{"compound": "fcc Cu Σ5(210)[001] symmetric tilt grain boundary with substitutional Ru", "system": "one Ru atom per 0.14 nm² of GB area, tension normal to the GB at 0 K, lateral lattice parameters fixed, 30-site bicrystal, minimum width 3.6 Å, GB spacing 12 Å", "method": "PBEsol", "remark": "not checked against measurements; too small to tell from the scatter between runs", "relative change in ideal tensile strength σ_max from the clean-boundary value [%]": 9.2}